First-principles data

- bare Mo(110) slab, O atom (in CH3O; bonded to C, and to 3 Mo of the surface) of reacted Si(nPr)(OMe)3 (split into C5H13O2Si (on Mo) and CH3O (on Mo)), coverage 0.65 per nm²: RPBE ΔSCF on r²SCAN+rVV10 geometries (remark: its lab check passed, but had no case like this; other products may be lower) core-level O 1s binding energy (from the Fermi level, calibrated to one measured line) 532.10 eV
- GaN [P63mc, #186], wurtzite structure, in tension along [2-1-10], other stresses relaxed: r²SCAN transverse strain (perpendicular to the load and to [0001], at 15% tensile strain) -5.3 %, transverse strain (perpendicular to the load and to [0001], at 17.5% tensile strain) -6.2 %, transverse strain (perpendicular to the load and to [0001], at 20% tensile strain) -7.2 %, transverse strain (perpendicular to the load and to [0001], at 22.5% tensile strain) -8.3 %, transverse strain (perpendicular to the load and to [0001], at 25% tensile strain) -9.8 %, transverse strain (perpendicular to the load and to [0001], at 26.4% tensile strain) -10.9 %
- gaseous Ta((CH3)3CNH)(N(CH3)2)3(NH2NH): ωB97X-D3(BJ) dipole moment 2.02 D
- the first transition state in the aqueous cleavage of the Si-Sn bond of Si(OH)3-SnH3 (a cluster model of SiGeSn) by water, 3 further explicit waters, in pure water, associative path; at this point: Si-O forms: B3LYP-D4/C-PCM Si-Sn distance (bond to the leaving group) 2.575 Å, magnitude of the imaginary frequency 94 cm-1, Si-O distance (forming bond) 2.243 Å, angle between the forming bond and the bond to the leaving group 80 degrees
- a-In–Ga–Zn–O with cation ratio In:Ga:Zn = 4:2:3, O atom (bonded to 2 In, 1 Ga and 1 Zn; 3.85 Å from the defect) at interstitial H (charge -1; as H on metal; nearest metals In at 1.9 Å, In at 1.9 Å, Zn at 3.5 Å, Zn at 3.5 Å and In at 3.6 Å): r²SCAN (remark: such values missed their lab check; a learned potential made the glass; usually not the lowest form at this charge; includes a lasting rearrangement of the glass) quadrupole coupling C_Q of ¹⁷O 1.80 MHz, field-gradient asymmetry η 0.52
- amorphous Al2Y, melt-quenched, atoms at rest: PBEsol + Kubo-Greenwood (remark: the same calculation in r2SCAN missed its lab check on glasses; a learned potential made the glass) residual resistivity 167 μΩ cm
- bcc Mo(110) / 7 atomic planes of N-terminated WC-type TaN(0001) / bcc Mo(110) junction, listed from the bottom up, matched at 15:14:15 surface cells, strained by up to 0.9%, close-packed rows parallel: PBEsol + Landauer transport (remark: the same calculation in r2SCAN missed its lab check on sharp joins of pure metals; an idealized interface) specific resistance 17.2 fΩ m², mean electron reflection probability 95.4 %, Landauer conductance per area 0.05543 ×10¹⁵ S/m²
- clean (100)-oriented TiN surface, MoO2Cl2 adsorbed on a full inhibitor layer of CF3COOH (bound by CF3COOH → C2O2F3* + ½ H2; 5.6 per nm²), less one molecule per cell,, 1.78 nm² cell, gas at 10 Pa: transition-state theory on optB88-vdW//r²SCAN+rVV10 (remark: not checked against measurements; with estimated vibrations) log10 of the equilibrium fractional coverage by the intact molecule, ignoring reactions (400 °C) -2.6
- the second transition state in the aqueous cleavage of the Si-O bond of SiF3-OSi(CH3)3 (a cluster model of a silylated oxide or low-k film) by HF with H3O⁺, 3 further explicit waters, etchant at 1 mol/L, its parts already together, associative path; at this point: H transfer: B3LYP-D4/C-PCM Si-O distance (bond to the leaving group) 1.709 Å, magnitude of the imaginary frequency 334 cm-1
- Ru(10-10) with one Ru atom 4.6 Å below the surface replaced by P: RPBE on rescaled rev-vdW-DF2 geometries (remark: the same calculation in rev-vdW-DF2 missed its lab check on pure metals) substitution energy (P taken from gaseous PH3 minus 3/2 H2, Ru returned to solid Ru) 0.75 eV
- gaseous HF, name: hydrogen fluoride: ωB97X-D3(BJ) Hirshfeld charge on the F atom -0.23 e, Hirshfeld charge on the H atom 0.23 e
- gas-phase dissociative ionization e⁻ + BCl2(NHMe) → BCl(NHMe)⁺ + Cl + 2 e⁻: ωB97M-V//ωB97X-D3(BJ) (remark: not checked against measurements) thermochemical threshold energy at 0 K 11.75 eV
- aqueous conversion of [Si(C3H5O3)(OH)3] (tetrahedral, singlet, ligand bound by 1 alcohol O, protonated at carboxyl O) to [Si(C3H4O3)(OH)2] (tetrahedral, singlet, ligand bound by 1 alcohol O and 1 carboxyl O), balanced by liquid water; ligand, in any protonation state: L-lactate: LC-ωPBE-D3(BJ)/SMD//B3LYP-D4 with no outer waters (remark: not checked against measurements) standard Gibbs energy change at 25 °C 2.1 kJ/mol
- surface reaction CH3CH_ads → CH2CH_ads + H_ads on single-crystal Ni(111): rev-vdW-DF2 C-H distance in the transition state (breaking bond) 1.52 Å, magnitude of the transition state's imaginary frequency (rigid slab) 922 cm-1, net Bader charge on the adsorbate in the transition state -0.38 e, zero-point correction to the forward barrier -0.14 eV
- 4H-SiC [P63mc], Cl on C's site next to interstitial H, 4H polytype, charge 0, on the C site with 4 Si at 1.88 to 1.90 Å: r²SCAN (remark: such values missed their lab check) initial-state C 1s binding-energy shift from the perfect crystal (one atom 1.9 Å from the defect's centre, the lower in value of 2 sorts there) 0.01 eV, initial-state C 1s binding-energy shift from the perfect crystal (mean over 2 atoms 1.9 Å from the defect's centre, the higher in value of 2 sorts there) 0.09 eV, initial-state C 1s binding-energy shift from the perfect crystal (one atom 3.6 Å from the defect's centre, the lower in value of 2 sorts there) -0.14 eV, initial-state C 1s binding-energy shift from the perfect crystal (mean over 2 atoms 3.6 Å from the defect's centre, the higher in value of 2 sorts there) -0.07 eV, initial-state C 1s binding-energy shift from the perfect crystal (mean over 4 atoms 3.7 Å from the defect's centre) 0.40 eV, initial-state C 1s binding-energy shift from the perfect crystal (one atom 4.8 Å from the defect's centre) 0.42 eV
- HfSiTe [P4/nmm, #129], r2SCAN structure: r²SCAN (remark: without dispersion, so weakly bound layers or chains may lie too far apart) mean Fermi velocity 7.87 ×10⁵ m/s
- amorphous InGaZnO4 of low density (4.75 g/cm³), In atom (bonded to 5 O; 3.10 Å from the defect) at interstitial H (charge -1; as H on metal; nearest metals In at 1.8 Å, Ga at 2.8 Å, In at 3.1 Å, In at 3.1 Å and Zn at 3.2 Å): r²SCAN (remark: not checked against measurements; a learned potential made the glass; usually not the lowest form at this charge; without the cell's charged background, about 0.2 eV higher per unit of positive charge; with the core hole its sign may differ) initial-state In 1s binding-energy shift (relative to its element's mean in the defect-free film) -0.63 eV, initial-state In 1s binding-energy shift (relative to the same atom without the defect) -0.23 eV
- rhombohedral InGaZnO4 (R3m) with Sc substituting for 25% of the Ga (3.1×10²¹ dopants per cm³), crystal with Ga and Zn in separate layers, periodic array of neutral dopants, at the undoped r2SCAN lattice, no spin-orbit coupling: TASK on r²SCAN geometries (remark: not checked against measurements) theoretical band gap of the undoped host 2.669 eV, theoretical gap between the doped cell's filled and empty bands (at the sampled k-points) 2.939 eV
- Ir(111) surface with an adatom, reaction Ir(acac)2* + Hacac(g) → Ir(acac)3* + 0.5 H2(g) at the added Ir atom (originally bonded to 3 Ir), 1.59 nm² cell: RPBE//r²SCAN+rVV10 (remark: not checked against measurements; a state may be metastable) reaction energy of the ligand's uptake 1.26 eV
- β-Si3N4, scandium substituting for silicon (ScSi), charge -1, atom: N with 2 Si at 1.66 to 1.67 Å and 1 Sc at 1.99 Å, 2.0 Å from the defect: r²SCAN Bader charge of N (ground state) -2.19 e, change in the Bader charge of N (from the perfect crystal) 0.12 e
- amorphous indium zinc oxide with an atomic In:Zn ratio of 1:5, O atom (bonded to 1 In and 3 Zn; 3.29 Å from the defect) at an O vacancy (charge 0; the missing O was bonded to 4 Zn; nearest metals Zn at 1.5 Å, Zn at 1.8 Å, Zn at 2.0 Å, Zn at 2.4 Å and Zn at 3.2 Å): r²SCAN (remark: not checked against measurements; a learned potential made the glass; with the core hole its sign may differ) initial-state O 1s binding-energy shift (relative to its element's mean in the defect-free film) 0.03 eV, initial-state O 1s binding-energy shift (relative to the same atom without the defect) 0.01 eV
- bare Rh(111), Cl atom (bonded to 3 Rh of the surface; one of 4 alike) of reacted GeCl4 (split into Ge (on Rh) and 4 × Cl (on Rh)), coverage 1.01 per nm²: PBEsol ΔSCF on r²SCAN+rVV10 geometries (remark: its lab check passed, but had no case like this; other products may be lower) core-level Cl 2p3/2 binding energy (from the Fermi level, calibrated to one measured line) 198.73 eV
- free-standing α-Al2O3(0001) slab (corundum, R-3c) with 8 cation layers, indexed on a 4.8 × 4.8 × 13.0 Å cell, with 2 HF taken up on each face per 20 Å² cell: r²SCAN+rVV10 (remark: not checked against measurements; sensitive to the arrangement of H) mean bond length of F bound to 1 cation (at the face with the higher vacuum level) 1.73 Å, mean Bader charge of F bound to 1 cation (at the face with the higher vacuum level) -0.85 e, mean bond length of F bound to 3 cations (at the face with the higher vacuum level) 1.99 Å, mean Bader charge of F bound to 3 cations (at the face with the higher vacuum level) -0.91 e, mean bond length of O bound to 3 cations (at the face with the higher vacuum level) 1.81 Å, mean Bader charge of O bound to 3 cations (at the face with the higher vacuum level) -1.65 e
- In3AlAs4 [P-43m, #215], germanium substituting for arsenic (GeAs), an ordered alloy: r²SCAN+rVV10 Bader charge of the Ge atom (defect charge 0) -0.87 e, Bader charge of the Ge atom (defect charge -1) -0.98 e
- wurtzite Al0.75Sc0.25N with P on 2.08% of the anion sites, stress-free, one quasi-random Al36Sc12PN47 cell: DFT-LDA (remark: the same calculation in r2SCAN+rVV10 missed its lab check) optical permittivity perpendicular to c 5.26, optical permittivity along c 5.60
- gaseous molybdenum hexafluoride (MoF6), Mo atom (bonded to 6 F), isolated molecule: r²SCAN on r²SCAN+rVV10 geometries Bader charge of Mo (ground state) 3.21 e, Bader charge of Mo (with the core hole, counting its charge) 2.96 e
- aqueous equilibrium [La(NH3)(H2O)7]³⁺ + H2O ⇌ [La(NH3)(OH)(H2O)7]²⁺ + H⁺: ωB97M-V/C-PCM//B3LYP-D4 with no outer waters and a literature proton hydration energy (remark: the same calculation in ωB97M-V/SMD missed its lab check) pKa at 25 °C 3.8
- zincblende BP [F-43m, #216], arsenic interstitial (As_i), charge -1, no free-carrier scattering: PBEsol (partly with r²SCAN force constants) + T-matrix and Boltzmann transport (remark: the same calculation in r2SCAN missed its lab check on dopants that give free carriers; from a small supercell, whose images affect the defect strongly) lattice thermal conductivity at 300 K (1e17 defects/cm³) 488 W/(m K), lattice thermal conductivity at 300 K (1e18 defects/cm³) 440 W/(m K), lattice thermal conductivity at 300 K (1e19 defects/cm³) 295 W/(m K), lattice thermal conductivity at 300 K (1e20 defects/cm³) 128 W/(m K)
- monoclinic HfO2(010) between TiN(001) electrodes with 7.5 more O per nm², O atom (bonded to 1 Si at 1.73 Å and 3 Hf at 2.26 to 2.27 Å; bonded to the added Si; 4.4 Å into the monoclinic HfO2(010) from the electrode's outer plane) at Si on Hf's site (3.4 Å into the monoclinic HfO2(010) from the electrode's outer plane) in a stack: LAK ΔSCF on r²SCAN geometries (remark: atoms' shifts narrowly missed their lab check; one small model of the interface) core-level O 1s binding-energy shift (relative to the same atom without the defect) 1.25 eV
- alpha-GeTe, boron substituting for germanium (BGe): HSE (remark: this method missed its lab check) highest stable charge 1 e
- bare TiN(100) vs. amorphous SiO2 (4.1 OH nm⁻²), initial uptake of (2,4-dimethylpentadienyl)(ethylcyclopentadienyl)ruthenium after the inhibitor butylphosphonic acid (100 Pa; a full layer wherever it stays), precursor at 10 Pa: transition-state theory on rev-vdW-DF2//r²SCAN+rVV10 (no better than guessing on published processes) (remark: this method missed its lab check on sticking probabilities; first steps on ideal surfaces, not a film's selectivity; one patch of a glass that a learned potential made; the slab has a lower form; this approach missed its lab check on selectivity; uptake on SiO2 is rough; uptake on TiN(100) may be too low) log10 of the uptake rate on TiN(100) over that on SiO2 (150 °C) -90.0, log10 of the uptake rate on TiN(100) over that on SiO2 (350 °C) -60.2
- gaseous GaMe(SH), name: methyl(sulfanyl)gallium: ωB97M-V//ωB97X-D3(BJ) Ga 4p share of the orbital emptied by vertical ionization 32 %, Ga 4s share of the orbital emptied by vertical ionization 28 %, S 3p share of the orbital emptied by vertical ionization 16 %, C 2p share of the orbital emptied by vertical ionization 12 %, share of the orbital emptied by vertical ionization that lies outside the free atoms' occupied shells 7 %, root-mean-square radius of the orbital emptied by vertical ionization 1.9 Å